Computed values

ZnGaSbTe (#160) by an optimally tuned hybrid (PBE-based) -> tuned share of exact exchange at short range 24.6 %, spread of the Wannier function that it's tuned on 4.26 Å²
CsCuO (Cmcm) by an optimally tuned hybrid (PBE-based) -> tuned share of exact exchange at short range 27.2 %, spread of the Wannier function that it's tuned on 1.99 Å²
CaFe2O4-type strontium indium oxide by an optimally tuned hybrid (PBE-based) -> tuned share of exact exchange at short range 23.5 %, spread of the Wannier function that it's tuned on 1.24 Å²
beta-dirubidium oxalate by an optimally tuned hybrid (PBE-based) -> tuned share of exact exchange at short range 41.3 %, spread of the Wannier function that it's tuned on 3.75 Å²
caesium silver bismuth bromide double perovskite by an optimally tuned hybrid (PBE-based) -> tuned share of exact exchange at short range 42.4 %, spread of the Wannier function that it's tuned on 1.90 Å²
AuPH2 (I-42d) by an optimally tuned hybrid (PBE-based) -> tuned share of exact exchange at short range 33.6 %, spread of the Wannier function that it's tuned on 3.60 Å²
CsSbAsF7 (P1) by an optimally tuned hybrid (PBE-based) -> tuned share of exact exchange at short range 44.9 %, spread of the Wannier function that it's tuned on 6.82 Å²
thallium tantalum selenide (#217) by an optimally tuned hybrid (PBE-based) -> tuned share of exact exchange at short range 24.9 %, spread of the Wannier function that it's tuned on 5.33 Å²
CsInSCl2 (Pnma) by an optimally tuned hybrid (PBE-based) -> tuned share of exact exchange at short range 31.1 %, spread of the Wannier function that it's tuned on 2.19 Å²
LiRaF3 (Pm-3m) by an optimally tuned hybrid (PBE-based) -> tuned share of exact exchange at short range 42.6 %, spread of the Wannier function that it's tuned on 1.09 Å²
LiInH4 (I41/a) by an optimally tuned hybrid (PBE-based) -> tuned share of exact exchange at short range 37.1 %, spread of the Wannier function that it's tuned on 1.57 Å²
LaSbSiO₆ (#149) by an optimally tuned hybrid (PBE-based) -> tuned share of exact exchange at short range 29.1 %, spread of the Wannier function that it's tuned on 0.98 Å²
KCuSe (P63/mmc) by an optimally tuned hybrid (PBE-based) -> tuned share of exact exchange at short range 38.5 %, spread of the Wannier function that it's tuned on 2.48 Å²
Li₂(NH₂)Br (#59) by an optimally tuned hybrid (PBE-based) -> tuned share of exact exchange at short range 39.1 %, spread of the Wannier function that it's tuned on 1.18 Å²
Tl₃OBr (#194) by an optimally tuned hybrid (PBE-based) -> tuned share of exact exchange at short range 12.6 %, spread of the Wannier function that it's tuned on 2.49 Å²
Mg₅CdTe₂O₁₂ (#1) by an optimally tuned hybrid (PBE-based) -> tuned share of exact exchange at short range 29.1 %, spread of the Wannier function that it's tuned on 0.88 Å²
CsLiCdSe₂ (#119) by an optimally tuned hybrid (PBE-based) -> tuned share of exact exchange at short range 34.4 %, spread of the Wannier function that it's tuned on 2.75 Å²
BiBeHBO₄(OH) (#1) by an optimally tuned hybrid (PBE-based) -> tuned share of exact exchange at short range 30.4 %, spread of the Wannier function that it's tuned on 0.88 Å²
niobium dioxide bromide (#40) by an optimally tuned hybrid (PBE-based) -> tuned share of exact exchange at short range 40.5 %, spread of the Wannier function that it's tuned on 1.72 Å²
Na₃TcO₂N₂ (#42) by an optimally tuned hybrid (PBE-based) -> tuned share of exact exchange at short range 25.1 %, spread of the Wannier function that it's tuned on 3.67 Å²
Cs₄Br₉Cl₃ (#6) by an optimally tuned hybrid (PBE-based) -> tuned share of exact exchange at short range 43.1 %, spread of the Wannier function that it's tuned on 8.22 Å²
NaCaBiSe3 (Cm) by an optimally tuned hybrid (PBE-based) -> tuned share of exact exchange at short range 31.1 %, spread of the Wannier function that it's tuned on 2.41 Å²
caesium silver bismuth chloride double perovskite by an optimally tuned hybrid (PBE-based) -> tuned share of exact exchange at short range 40.6 %, spread of the Wannier function that it's tuned on 1.57 Å²
Cu2Mg2Se3 (R-3m) by an optimally tuned hybrid (PBE-based) -> tuned share of exact exchange at short range 37.2 %, spread of the Wannier function that it's tuned on 2.25 Å²